Computed values

| formula | functional | remark | result |
|---|---|---|---|
| adatom of Au on free-standing monolayer WS2 (2H) under 2% biaxial compression | rev-vdW-DF2 | - | thermodynamically stable charge state with the Fermi level at mid-gap 0.00 e |
| tungsten ad-atom on a free-standing single sheet of hexagonal BN | r2SCAN+rVV10 | - | thermodynamically stable charge state with the Fermi level at mid-gap 0.00 e |
| C_Se defect in freestanding single-layer 2H-WSe2 at +2% biaxial strain | r2SCAN+rVV10 | - | thermodynamically stable charge state with the Fermi level at mid-gap 0.00 e |
| rhenium atom replacing molybdenum next to a missing selenium atom in a free-standing 2H-MoSe2 monolayer | HSE06 | - | thermodynamically stable charge state with the Fermi level at mid-gap 0.00 e; most positive stable charge state 1 e; most negative thermodynamically stable charge -1 e |
| Pt on Se's site in free-standing monolayer 1T-PtSe2 | r2SCAN+rVV10 | - | thermodynamically stable charge state with the Fermi level at mid-gap 0.00 e |
| Ge_Sn defect in a free-standing 1T-SnS2 monolayer | HSE06 | a further charge may be stable | thermodynamically stable charge state with the Fermi level at mid-gap 0.00 e; most positive stable charge state 2 e; most negative thermodynamically stable charge 0.00 e |
| Ni-for-Mo substitution in a freestanding 2H-phase MoS2 monolayer | r2SCAN+rVV10 | - | thermodynamically stable charge state with the Fermi level at mid-gap 0.00 e |
| O on Te's site beside a vacancy of Te across the layer in free-standing monolayer 2H-MoTe2 | dielectric-dependent range-separated hybrid r2SCAN | - | thermodynamically stable charge state with the Fermi level at mid-gap 0.00 e; most positive stable charge state 1 e; most negative thermodynamically stable charge -1 e |
| In_Ga point defect in suspended monolayer GaSe | dielectric-dependent range-separated hybrid r2SCAN | a charge is only barely stable | thermodynamically stable charge state with the Fermi level at mid-gap 0.00 e; most positive stable charge state 0.00 e; most negative thermodynamically stable charge -1 e |
| Ga monovacancy in a free-standing GaTe monolayer | rev-vdW-DF2 | a further charge may be stable | thermodynamically stable charge state with the Fermi level at mid-gap -1 e |
| In_Sn point defect in suspended monolayer SnO | HSE06 | - | thermodynamically stable charge state with the Fermi level at mid-gap -1 e; most positive stable charge state 1 e; most negative thermodynamically stable charge -1 e |
| Cl interstitial embedded within the layer of free-standing monolayer BiOCl | HSE06 | - | thermodynamically stable charge state with the Fermi level at mid-gap 1 e; most positive stable charge state 1 e; most negative thermodynamically stable charge 0.00 e |
| Si on an outer site of N in free-standing monolayer WSi2N4 | dielectric-dependent range-separated hybrid r2SCAN | - | thermodynamically stable charge state with the Fermi level at mid-gap -1 e; most positive stable charge state 0.00 e; most negative thermodynamically stable charge -1 e |
| an adatom of Bi on free-standing monolayer 1T-SnSe2 | dielectric-dependent range-separated hybrid r2SCAN | a further charge may be stable; a charge is only barely stable | thermodynamically stable charge state with the Fermi level at mid-gap 1 e; most positive stable charge state 2 e; most negative thermodynamically stable charge 0.00 e |